intermetallic PdNi [P6̄m2, no. 187] was studied in EAM (force field), where its compression modulus equals 152 GPa.

Within MACE-MPA-0 (machine-learned potential), InAlO3 [C2/m] is found to have a compression modulus of 141 GPa.

Within PBE, Zn₂Cd₂SiGeS₈ [C2/m, no. 12] is found to have a compression modulus of 70 GPa.

As measured, ZrO2 (cubic, Fm-3m) has a bulk modulus of 239 GPa (film, nanostructure, nanocrystalline, 5-10 nm grains, stabilizer-free, derived from indentation, nanoindentation). cubic zirconia [Fm3̄m, no. 225] was studied in LDA, where its compression modulus equals 273 GPa.

Within GFN1-xTB (tight binding), AlB₃P₄ [P4̄3m, no. 215] is found to have a compression modulus of 124 GPa.

Within SevenNet-0 (machine-learned potential), GaSc₂AlO₆ (gallium scandium aluminum oxide) [R3, no. 146] is found to have a compression modulus of 178 GPa.

AlGaPSb [R3m, no. 160] was studied in PET-OMat-S (machine-learned potential), where its compression modulus equals 58 GPa.

Within SevenNet-0 (machine-learned potential), Zr₃CN₂ [P3̄m1, no. 164] is found to have a compression modulus of 237 GPa.

Sc₂ZnO₄ spinel was studied in PBE, where its compression modulus equals 148 GPa.

Within SevenNet-0 (machine-learned potential), TiTaO₄ (titanium tantalum oxide) [P2₁/c, no. 14] is found to have a compression modulus of 197 GPa.

Na₈HfO₆ (sodium hafnium oxide) [R3̄, no. 148] was studied in SevenNet-0 (machine-learned potential), where its compression modulus equals 61 GPa.

Within PBEsol, intermetallic Mg₃Sn [P6₃/mmc, no. 194] is found to have a compression modulus of 44 GPa.

GeSeS [I2₁2₁2₁, no. 24] was studied in PET-OMat-S (machine-learned potential), where its compression modulus equals 16 GPa.

Within PBE, AlIn₂As₂Sb [Imm2, no. 44] is found to have a compression modulus of 50 GPa.

Li3TlTe3 [Pm-3m] was studied in PBEsol, where its compression modulus equals 31 GPa.

Within SevenNet-0+D3(BJ) (machine-learned potential), Rb3PtO2 [P42/mnm] is found to have a compression modulus of 27 GPa.